First-principles data

| Compound | System | Theory | Center-to-ligand Pb-F separation [angstrom] | ∠F–Pb–F [deg] |
|---|---|---|---|---|
| gaseous PbF2⁻ | doublet, anion of: lead difluoride | ωB97X-D3(BJ) | 2.141 | 97 |